Computed values

diamond cubic Si, N interstitial, charge 0, spin 1/2, about Cs symmetry, nucleus: Si with 4 Si at 2.33 to 2.36 Å, 3.72 Å from the atom with the most spin, mean of 2 alike
functional: HSE06
remark: the isotropic part lacks core polarization
²⁹Si A-tensor principal component of least magnitude: -20.8 MHz
²⁹Si hyperfine parameter A$_{2}$ (principal values ordered by magnitude): -21.7 MHz
largest-magnitude principal value of the ²⁹Si hyperfine tensor: -31.3 MHz